{"compound": "RbLaS₂(10-14) [R-3m]/BaSnO₃(110) [Pm-3m] junction", "method": "r2SCAN+rVV10", "work per unit area to separate the interface into two free surfaces [J/m²]": 0.790, "minimum interfacial distance [angstrom]": 2.40, "interface dipole potential [eV]": -0.365}
{"compound": "AgCd₂GaS₄(010) [Pmn2₁]/Ag₂ZnSiS₄(010) [Pc] junction", "method": "r2SCAN+rVV10", "work per unit area to separate the interface into two free surfaces [J/m²]": 0.907, "minimum interfacial distance [angstrom]": 2.31, "interface dipole potential [eV]": 0.152}
{"compound": "Pa-3 PdAs2(100) on R-3m LaCuO2(01-12)", "method": "r2SCAN+rVV10", "remark": "this method failed a lab check: work of separation", "work per unit area to separate the interface into two free surfaces [J/m²]": 0.830}
{"compound": "AlGaN₂(100) [Pmc2₁] [wurtzite (11-20)]/K₂SO₄(001) [Pnma] junction, coincidence cell 2", "method": "r2SCAN+rVV10", "work per unit area to separate the interface into two free surfaces [J/m²]": 0.614, "minimum interfacial distance [angstrom]": 1.92, "interface dipole potential [eV]": 2.18}
{"compound": "Th(110) [Fm-3m]/Cu(110) [Fm-3m] junction, coincidence cell 2", "method": "r2SCAN+rVV10", "work per unit area to separate the interface into two free surfaces [J/m²]": 3.02, "minimum interfacial distance [angstrom]": 2.86, "Φ(Th) − Φ(Cu) [eV]": -1.38}
{"compound": "Fm-3m Pt(100) on Fd-3m ZnAl2S4(100)", "method": "r2SCAN+rVV10", "remark": "this method failed a lab check: work of separation", "work per unit area to separate the interface into two free surfaces [J/m²]": 2.36}
{"compound": "Pt(100) [Fm-3m]/BaNb₇O₉(001) [P4/mmm] junction", "method": "r2SCAN+rVV10", "work per unit area to separate the interface into two free surfaces [J/m²]": 2.36, "minimum interfacial distance [angstrom]": 2.55, "Φ(Pt) − Φ(BaNb₇O₉) [eV]": 2.80}
{"compound": "GaSe(0001) [P6₃/mmc]/WS₂(0001) [P6₃/mmc] junction", "method": "r2SCAN+rVV10", "work per unit area to separate the interface into two free surfaces [J/m²]": 0.263, "minimum interfacial distance [angstrom]": 3.51, "interface dipole potential [eV]": -0.0356}
{"compound": "SnO₂(100) [P4₂/mnm]/CaZn₂P₂(10-11) [P-3m1] junction", "method": "r2SCAN+rVV10", "work per unit area to separate the interface into two free surfaces [J/m²]": 0.775, "minimum interfacial distance [angstrom]": 2.10, "interface dipole potential [eV]": 1.74}
{"compound": "Sr₃SiO(010) [Pnma]/HfZrO₄(001) [P-1] [baddeleyite (001)] junction", "method": "r2SCAN+rVV10", "work per unit area to separate the interface into two free surfaces [J/m²]": 1.66, "minimum interfacial distance [angstrom]": 1.93, "interface dipole potential [eV]": -0.997}
{"compound": "NdN(100) [Fm-3m]/SrO(100) [Fm-3m] junction", "method": "r2SCAN+rVV10", "work per unit area to separate the interface into two free surfaces [J/m²]": 1.71, "minimum interfacial distance [angstrom]": 2.57, "interface dipole potential [eV]": 1.32}
{"compound": "Fm-3m Al(111) on R-3m RbSmO2(10-14), fit 4", "method": "r2SCAN+rVV10", "remark": "this method failed a lab check: work of separation", "work per unit area to separate the interface into two free surfaces [J/m²]": 0.921}
{"compound": "Ta₂C(10-10) [P-3m1]/Co(10-11) [P6₃/mmc] junction", "method": "r2SCAN+rVV10", "work per unit area to separate the interface into two free surfaces [J/m²]": 5.26, "minimum interfacial distance [angstrom]": 2.40, "Φ(Ta₂C) − Φ(Co) [eV]": -0.478}
{"compound": "Ca₃BiN(100) [Pm-3m]/Mg₂SiO₄(010) [Pnma] junction", "method": "r2SCAN+rVV10", "work per unit area to separate the interface into two free surfaces [J/m²]": 1.93, "minimum interfacial distance [angstrom]": 2.14, "interface dipole potential [eV]": -1.20}
{"compound": "Mn₃Ga(112) [I4/mmm]/Ta₃B₂(111) [P4/mbm] junction", "method": "r2SCAN+rVV10", "work per unit area to separate the interface into two free surfaces [J/m²]": 4.59, "minimum interfacial distance [angstrom]": 2.09, "Φ(Mn₃Ga) − Φ(Ta₃B₂) [eV]": 0.288}
{"compound": "Rb₂PtS₂(013) [Immm]/Si(110) [Fd-3m] junction", "method": "r2SCAN+rVV10", "work per unit area to separate the interface into two free surfaces [J/m²]": 1.01, "minimum interfacial distance [angstrom]": 2.26, "interface dipole potential [eV]": -2.65}
{"compound": "Ta₂C(01-11) [P-3m1]/ZrSiO₄(110) [I4₁/amd] junction", "method": "r2SCAN+rVV10", "remark": "this method failed a lab check: work of separation", "work per unit area to separate the interface into two free surfaces [J/m²]": 1.50}
{"compound": "Pt₂Ge₃(001) [Pnma]/CuAu₃(110) [Pm-3m] junction", "method": "r2SCAN+rVV10", "work per unit area to separate the interface into two free surfaces [J/m²]": 2.21, "minimum interfacial distance [angstrom]": 2.38, "Φ(Pt₂Ge₃) − Φ(CuAu₃) [eV]": -0.0571}
{"compound": "Pnma Sb2S3(100) on F-43m CdTe(110)", "method": "r2SCAN+rVV10", "work per unit area to separate the interface into two free surfaces [J/m²]": 0.206, "minimum interfacial distance [angstrom]": 2.87, "interface dipole potential [eV]": -0.109}
{"compound": "HfS₂(0001) [P-3m1]/CaMg₂As₂(0001) [P-3m1] junction", "method": "r2SCAN+rVV10", "work per unit area to separate the interface into two free surfaces [J/m²]": 0.437, "minimum interfacial distance [angstrom]": 2.76, "interface dipole potential [eV]": 1.05}
{"compound": "MgPd(110) [Pm-3m]/MgAu(110) [Pm-3m] junction", "method": "r2SCAN+rVV10", "work per unit area to separate the interface into two free surfaces [J/m²]": 2.48, "minimum interfacial distance [angstrom]": 2.74, "Φ(MgPd) − Φ(MgAu) [eV]": -0.0496}
{"compound": "HfIr₃(111) [Pm-3m]/BaSb₂O₆(11-20) [P-31m] junction", "method": "r2SCAN+rVV10", "remark": "this method failed a lab check: work of separation", "work per unit area to separate the interface into two free surfaces [J/m²]": 2.62}
{"compound": "Cmcm Ca3VN3(001) on Fd-3m Si(110), fit 2", "method": "r2SCAN+rVV10", "work per unit area to separate the interface into two free surfaces [J/m²]": 2.21, "minimum interfacial distance [angstrom]": 1.81, "interface dipole potential [eV]": -2.31}
{"compound": "GaP(110) [F-43m]/BaSiO₃(001) [P2₁2₁2₁] junction", "method": "r2SCAN+rVV10", "work per unit area to separate the interface into two free surfaces [J/m²]": 0.823, "minimum interfacial distance [angstrom]": 2.02, "interface dipole potential [eV]": 2.67}